crystal; symmetry; system; theory; remark; result
fluorinated anatase TiO2(101), with 5.2 terminal F and 5.2 bridging F per nm², after adsorbing 5.2 HF per nm²; -; 1.16 nm² cell; RPBE//r²SCAN+rVV10; a rebuilt layer, which a real surface needn't reach; shift of the vacuum level from the unmodified surface (against the potential deep in the slab) -0.37 eV
ordered Ge0.25Si0.75; P-4m2; Ce dopant on a Ge site, atomically ordered alloy; r²SCAN with HSE06 band edges; this method missed its lab check; "highest stable charge 1 e; lowest stable charge -1 e"
Cr monomer on Al(110); -; -; GGA-PBEsol; "the same calculation in r2SCAN+rVV10 missed its lab check on barriers; the adatom is metastable, as it's lower once it enters or rearranges the surface"; "hopping diffusion barrier in the easiest direction 0.454 eV; hopping diffusion barrier in the second easiest direction 1.450 eV; barrier for exchange with a surface atom 0.242 eV"
(2×2) reconstruction of clean GaAs(111)A; -; "reaction AsH3(g) → AsH2* + H* (dissociative adsorption; AsH2 goes to the Ga atom and H to the As atom) at two bonded surface atoms (bare Ga and bare As), 1.66 nm² cell"; transition-state theory on RPBE//r²SCAN+rVV10; r2SCAN+rVV10 missed its lab check on barriers; "log10 of the rate of crossing the barrier in s⁻¹ (from the gas at 1 Torr, per free site, 400 °C) -6.3; log10 of the rate of crossing the barrier in s⁻¹ (from the gas at 1 Torr, per free site, 550 °C) -4.6; log10 of the rate of crossing the barrier in s⁻¹ (from the gas at 1 Torr, per free site, 700 °C) -3.4"
surface reaction SiCl3OH* → SiCl3* + OH* on tetragonal MoSi2(110) (Mo/Si termination); -; -; r²SCAN+rVV10//rev-vdW-DF2; not checked against measurements; reaction energy (each species adsorbed separately) 0.21 eV
Al1 Co1; Pm-3m, no. 221; in shear on (110) along [1-11], other stresses relaxed; GGA-PBEsol; -; "true shear stress (at 21% shear strain) 12.7 GPa; true shear stress (at 24.5% shear strain) 13.2 GPa; true shear stress (at 28% shear strain) 13.8 GPa; true shear stress (at 31.5% shear strain) 13.9 GPa; true shear stress (at 35% shear strain) 13.6 GPa; true shear stress (at 38.5% shear strain) 13.1 GPa"
Ga-Zn-O in the amorphous phase (Ga:Zn at. ratio 5:1); -; "O atom (bonded to 2 Ga and 1 Zn; 3.96 Å from the defect) at interstitial H (charge -1; as H on metal; nearest metals Zn at 1.6 Å, Ga at 1.8 Å, Ga at 2.7 Å, Ga at 2.8 Å and Ga at 2.8 Å)"; r²SCAN; "such values missed their lab check; a learned potential made the glass; usually not the lowest form at this charge"; "quadrupole coupling C_Q of ¹⁷O 4.67 MHz; field-gradient asymmetry η 0.81"
bare, unpassivated (-111) surface of the monoclinic polymorph of HfO2; -; "C atom (in C11H10Co2O5; bonded to O and Co, and to Hf of the surface) of the adsorbed product of the step CCTBA → CO* + C11H10Co2O5* (CCTBA dissociates at its Co-C bond), coverage 0.76 per nm²"; HSE06 ΔSCF on r²SCAN+rVV10 geometries; "its lab check passed, but had no case like this; the product may have lower forms; less sure, as electrons probably drifted into a level that the hole pulls down"; core-level C 1s binding energy (from the vacuum level of the adsorbate-free surface, calibrated to one measured line) 292.76 eV
crystalline Si3Ge (P-4m2) with 7.5×10²⁰ cm⁻³ of Se impurities at 2.08% Si-site occupancy; -; ordered alloy, periodic array of neutral dopants, site beside 2 Si and 2 Ge, at the undoped r2SCAN lattice, site symmetry mm2, no spin-orbit coupling; LAK on r²SCAN geometries; "not checked against measurements; another form is close in energy, and other methods may prefer it; its carriers are neither clearly free nor bound"; energy of the conduction valley at 0.33 of the way from Γ to Z relative to the band edge (undoped host) 0.156 eV
HfZrO4; Pc; Ga on Hf's site next to Ta on Hf's site, an ordered alloy, in its lowest form at each charge; DD-r²SCAN; not checked against measurements; "relaxation volume (charge -2, Fermi level at the valence band top) 4.1 Å³; relaxation volume (charge -2, Fermi level at the conduction band bottom) -0.3 Å³; slope of the formation energy with tensile biaxial strain in the (001) plane (charge -2, Fermi level at the valence band top) -203 meV/%; slope of the formation energy with tensile strain under uniaxial stress along [100] (charge -2, Fermi level at the valence band top) -95 meV/%"
OH-terminated a-SiO2, reconstructed, then dosed with HCl at 0.7 nm⁻²; -; recoil ejection of H from the surface, kick along the outward normal to the H atom and not to its ligands, which has 1 H-Cl bond to the surface or its ligands and lies 0.71 Å below the highest atom, 1.45 nm² cell at 0 K; r²SCAN; "not checked against measurements; a learned potential made the glass"; frozen-atom removal energy (to take neutral H far away with every atom frozen) 4.72 eV
Ga1 N1; -; vacancy-cadmium pair (V_{Ga}–Cd_{Ga}), net spin 0 μB at charge 0 and 1 μB at charge -1, in a metastable form at charge -1; r²SCAN; "the same atoms are lower as another defect; a lower electronic state was found; such values missed their lab check"; emission width at 0 K (hole capture at charge -1) 0.35 eV
Ge(001)-(2×1)-H surface; -; "reaction SiH2Cl2(g) + H* → SiH2Cl* + HCl(g) (exchange with a surface group; the molecule's Si atom gives one of its own H atoms to the leaving group, and takes the surface's) at a surface Sn atom next to Ge, 2.56 nm² cell"; transition-state theory on RPBE//r²SCAN+rVV10; not checked against measurements; "log10 of the rate of crossing the barrier in s⁻¹ (from the gas at 1 Torr, per free site, 300 °C) -14.2; log10 of the rate of crossing the barrier in s⁻¹ (from the gas at 1 Torr, per free site, 400 °C) -11.7; log10 of the rate of crossing the barrier in s⁻¹ (from the gas at 1 Torr, per free site, 500 °C) -9.8"
Al1 Rh1; Pm-3m, no. 221; potassium substitutional on aluminum (K_{Al}); optB86b-vdW on r²SCAN geometries; not checked against measurements; solution energy (against bulk K and bulk Al) 5.12 eV
amorphous-phase Y2O3; -; reaction Y-O + NH3 → Y-NH2 + H-O of one molecule with one Y-O bond, at one 2.21 Å bond picked as typical, with the attacked Y bonded to 6 O, and the leaving O to 4 Y at angles of 94°, 106° and 132° to the bond; PBE0-D3(BJ) on r²SCAN+rVV10 geometries; a learned potential made the glass; "theoretical gap of the cell at Γ (before the molecule comes) 6.05 eV; theoretical gap of the cell at Γ (with the molecule beside it, before it reacts) 5.96 eV"
the reactant complex of the gas-phase insertion Al(CH3)2Cl + SiHCl → Al(SiHClCH3)(CH3)Cl; -; singlet; PW6B95-D3(BJ)//ωB97X-D3(BJ); not checked against measurements; enthalpy at 298 K relative to the separated reactants -111.4 kJ/mol
m-ZrO2; -; manganese substitutional on zirconium (Mn_{Zr}), charge +1, spin 2, about C1 symmetry, nucleus: O with 3 Zr at 2.05 to 2.19 Å, 4.1 Å from the atom with the most spin; r²SCAN on HSE06 geometries; -; "quadrupole coupling eQVzz/h of ¹⁷O 0.90 MHz; net spin on the atom (in its Voronoi cell) 0.044 electrons"
a-InGaZnO4 at a low density of 4.75 g/cm³; -; "Zn atom (bonded to 4 O; 3.27 Å from the defect) at an O vacancy with one H 4.3 Å away (charge +1; as H on metal; the missing O was bonded to 2 In and 1 Ga; the metals nearest to the vacant site are Ga at 1.9 Å, In at 2.4 Å, In at 2.9 Å, Zn at 3.3 Å and Zn at 4.0 Å)"; LAK on r²SCAN geometries; "such values missed their lab check; a learned potential made the glass"; quadrupole coupling C_Q of ⁶⁷Zn 43.6 MHz
homogeneous gas-phase protolytic reaction between HfH3I and H2 producing HfH4 and HI; -; -; collision-limit rate theory on PW6B95-D3(BJ)//ωB97X-D3(BJ); "the same calculation in ωB97M-V missed its lab check on rates; no saddle was found, and the real rate may be far lower"; "log10 of an upper bound on the rate constant in cm³ molecule⁻¹ s⁻¹ (100 °C, high-pressure limit) -36.4; log10 of an upper bound on the rate constant in cm³ molecule⁻¹ s⁻¹ (200 °C, high-pressure limit) -30.6; log10 of an upper bound on the rate constant in cm³ molecule⁻¹ s⁻¹ (300 °C, high-pressure limit) -26.9; log10 of an upper bound on the rate constant in cm³ molecule⁻¹ s⁻¹ (400 °C, high-pressure limit) -24.2"
amorphous In-Ga oxide (In:Ga = 1:5); -; "Ga atom (neighbours O at 1.83, 1.83, 1.86 and 1.95 Å; nearest metal Ga at 2.75 Å; 3.12 Å from the defect) at an O vacancy (charge +2; the missing O was bonded to 3 Ga; nearest metals Ga at 2.2 Å, Ga at 2.6 Å, Ga at 2.9 Å, Ga at 3.1 Å and Ga at 3.1 Å)"; HSE06 on r²SCAN geometries; "such values missed their lab check; a learned potential made the glass"; "quadrupole coupling C_Q of ⁷¹Ga 20.1 MHz; field-gradient asymmetry η 0.34"
amorphous mixed oxide of indium, gallium and zinc in the atomic proportions 2:1:2; -; "In atom (bonded to 5 O; to 4 O without the defect; 3.63 Å from the defect) at an O vacancy (charge +2; the missing O was bonded to 2 In and 1 Zn; nearest metals In at 2.2 Å, In at 2.3 Å, Zn at 2.5 Å, Zn at 2.9 Å and Ga at 3.5 Å)"; HSE06 on r²SCAN geometries; "such values missed their lab check, which had only other elements; a learned potential made the glass"; quadrupole coupling C_Q of ¹¹⁵In 254 MHz
Ni(tmeda)(CH3)Cl adsorbed on Al-terminated NiAl(100); -; tmeda: tetramethylethylenediamine; r²SCAN+rVV10//rev-vdW-DF2; "the same calculation in rev-vdW-DF2 missed its lab check; a bond is so stretched that an adsorbate may be little more than its pieces"; formation energy (against Ni(s), CH4(g), NH3(g), HCl(g) and H2(g)) 3.22 eV
clean RuAl(110); -; ordered monolayer of the carboxylic acid C13H26O2 (R-COOH → RCOO* + ½ H2, R = dodecyl), 5.32 molecules per nm², 2 per cell; optB88-vdW on rev-vdW-DF2 geometries; "not checked against measurements; r2SCAN+rVV10's magnetism here may be an artefact; noisy by about 0.05 eV"; work function of the uncoated surface 4.91 eV
borosilicate glass with an atomic ratio B:Si = 4:15 (modeled as Si30B8O72); -; reaction B-O + H2 → B-H + H-O of one molecule with one B-O bond, at one 1.37 Å bond picked as typical, with the attacked B bonded to 3 O, and the leaving O to 1 B and 1 Si at an angle of 118° to the bond; rev-vdW-DF2 on r²SCAN+rVV10 geometries; "the same calculation in r2SCAN+rVV10 missed its lab check on reaction energies; the glass is a bond-switching model; the attacked bond doesn't fully break"; reaction energy (from the free gas and the empty glass, negative if favourable) 0.97 eV